Compound; Space group; System; Method; Remark; ω_max(Γ) [1/cm]
KNaTl2Cl4; P2/m; -; DFT-PBEsol; without LO-TO splitting; 169
Ta3PdZn2; P4/mmm, tetragonal; -; DFT-PBEsol; without LO-TO splitting; 233
RbBe2F5; C2; +3% shear strain between [010] and [100]; DFT-PBEsol; without LO-TO splitting; 951
Rh2NiSb; I4/mmm, tetragonal; -; DFT-PBEsol; without LO-TO splitting; 229
InGa5As6; P31m, trigonal; -; GFN1-xTB (tight binding); without LO-TO splitting; 242
Ti2In; Cmcm, orthorhombic; ε_biax = -1.5% in the (001) plane; DFT-r2SCAN; without LO-TO splitting; 289
Sn2TiS6; C2/m; -; r²SCAN+rVV10; without LO-TO splitting; 355
Ta2WO8; Cm; +0.75% biaxial strain in the (001) plane; DFT-HSE06; without LO-TO splitting; 987